First-principles data

Formula & System & Theory & Remark & Integrated IR absorption intensity per cell, polarised along the surface normal [km/mol] \\
\hline
alpha-cristobalite SiO$_2$ (101) surface carrying 4.9 × 10¹⁴ single silanols/cm² & band of the skeletal bend at C bonded to O and Ru (mixed with the skeletal bend at Ru bonded to seven C and O; skeletal bend at CH bonded to two C and Ru; the highest in wavenumber of 3 such; 2 modes per cell) at the reacting site before the step O-Ru(C5H5)(CO)2* + H2O → O-Ru(OH)(CO)2* + CpH (earlier: RuCpEt(CO)2 binds at O-H and loses Et as C2H6), A$_{cell}$ = 1.6 nm² & r2SCAN+rVV10 & not checked against measurements & 21 \\